First-principles data

With HSE, we obtain for Mg2NbN3 (space group C2/c) an average bond length from Nb to its 5 closest atoms of 2.031 Å.